orthorhombic La3 O6 Sc1(010) slab (space group Amm2), slab thickness = 4.7 Å | HSE12s+SOC (remark: doubtful: the cell's symmetry or starting geometry may have kept it from a lower structure) | theoretical band-gap energy: 2.17 eV
tetragonal Al1 Cu2 Y3(110) slab (space group P4/mmm), slab thickness = 9.7 Å | HSE06 | theoretical band-gap energy: 0.00 eV
cubic Bi1 In1 Mg1(110) slab (space group F$\bar{4}$3m), slab thickness = 7.4 Å | HSE06 | theoretical band-gap energy: 0.00 eV
cubic Rh1 Ru1 Sn1 Zn1(110) slab (space group F$\bar{4}$3m), slab thickness = 8.7 Å | HISS+SOC | theoretical band-gap energy: 0.00 eV
rhombohedral K1 Sc1 Se1 Te1(11$\bar{2}$0) slab (space group R3m), slab thickness = 4.1 Å | HSE03 | theoretical band-gap energy: 2.75 eV
hexagonal Ge1 La1 Rh1(11$\bar{2}$0) slab (space group P6$_3$/mmc), slab thickness = 6.4 Å | HSE06 | theoretical band-gap energy: 0.00 eV
tetragonal Au1 In2 Mg2 Pd1 Zr2 (space group P$\bar{4}$m2) | PBEsol+DMFT | theoretical band-gap energy: 0.00 eV
CaLa4Ag5 (space group P4/mmm) | r2SCAN | theoretical band-gap energy: 0.00 eV
tetragonal Ba2 Se3 (space group I4$_1$md) | HSE06 | theoretical band-gap energy: 1.64 eV
KAg2VO4 (space group I-42m), (100) surface, 11.6 Å film | HSE06 | theoretical band-gap energy: 2.65 eV
Ti2VC3 (space group I4/mmm), (100) surface, 7.5 Å film | HSE06 | theoretical band-gap energy: 0.00 eV
monoclinic Ag2 Au1 In2 Pd2 (space group C2/m) | r²SCAN+D3(BJ)-ATM | theoretical band-gap energy: 0.00 eV